Q: What does PBEsol give for ZrGe$_2$WO$_8$ (space group Cmm2)?
A: The electronic DOS in a window of about ±0.4 eV centered on the Fermi energy is 0.236 states/eV per atom.